Formula & Space group & Case & Functional & Remark & Surface energy σ [J/m2] \\
\hline
hexagonal TaPd3 & P63/mmc & (30-31) surface plane & DFT-LDA & - & 2.39 \\
cubic Ga17As15 & I-43m & (211) surface plane & r2SCAN+rVV10 & - & 0.98 \\
Zn8Al8BiAs7S8 & Cm & (10-3) surface & r²SCAN & - & 0.64 \\
orthorhombic LaGaN & Cmcm & (101) surface plane & r2SCAN+rVV10 & - & 0.95 \\
Mg8Bi7 & P-3m1 & (01-13) surface & r2SCAN+rVV10 & - & 0.43 \\
K2Pb2Te3 & I213 & (211) surface & r2SCAN+rVV10 & - & 0.31 \\
rhombohedral CaZr2O2 & R-3m & (01-12) surface plane & r²SCAN & - & 1.63 \\
Fe9Ga & P4/m & (211) surface & r²SCAN & - & 2.50 \\
Ta3AlC & Cmcm & (010) surface & r²SCAN & - & 2.61 \\
LaSb2Se & P4/nmm & (001) surface & r2SCAN+rVV10 & - & 0.49 \\
monoclinic Cu16Ta9Nb6WO48 & C2 & (021) surface plane & r²SCAN & - & 0.69 \\
orthorhombic ZrRhAs & Pnma & (101) surface plane & r²SCAN & - & 1.82 \\
rhombohedral bismuth monoselenide & R3m & (0001) surface plane & r2SCAN+D4 & - & 0.15 \\
tetragonal In2SnTe & I-42d & (111) surface plane & r2SCAN+rVV10 & - & 0.56 \\
orthorhombic Pt2PdSi & Cmcm & (151) surface plane & r²SCAN & - & 1.62 \\
LiWIn26P26 & F-43m & (110) surface & r2SCAN+rVV10 & may be polar & 0.77 \\
orthorhombic Sr2TaN3 & Cmcm & (101) surface plane & r²SCAN & - & 0.97 \\
hexagonal CoAl3 & P63/mmc & (21-30) surface plane, spin-unpolarized & r²SCAN & - & 1.55 \\
cubic TaFeGe & F-43m & (110) surface plane & r²SCAN & - & 2.20 \\
Ti13Se10S16 & P-3m1 & (0001) surface & r2SCAN+rVV10 & - & 0.20 \\
monoclinic CsAlSnO4 & P21 & (001) surface plane & r²SCAN & may be polar & 1.11 \\
SrCaYTaO6 & P-1 & (100) surface & r²SCAN & - & 1.28 \\
orthorhombic LaCu3 & Immm & (010) surface plane & r2SCAN+rVV10 & - & 1.25 \\
cubic Ni2BeSi & Fm-3m & (111) surface plane, spin-unpolarized & r²SCAN & - & 1.98 \\
orthorhombic copper indium ditelluride & P212121 & (021) surface plane & r2SCAN+rVV10 & may be polar & 0.45 \\
cubic strontium titanium oxide & Pm-3m & (110) surface plane & r2SCAN+rVV10 & may be polar & 3.95 \\
orthorhombic Ti3Ru6AlSi2 & Immm & (100) surface plane & r²SCAN & - & 2.63 \\
tetragonal TaNbSb & P4/nmm & (001) surface plane & r²SCAN & - & 0.13 \\
cubic BaGeAs2O6 & Pa-3 & (201) surface plane & r²SCAN & perhaps lowered by a distortion & 0.48 \\
rhombohedral La7Al8ThO24 & R32 & (11-20) surface plane & r²SCAN & - & 1.56 \\
orthorhombic Mg16Zn16Te31S & Cmm2 & (010) surface plane & r²SCAN & - & 0.34 \\
Li3Ga3N4 & I-42m & (114) surface & r²SCAN & may be polar & 1.10 \\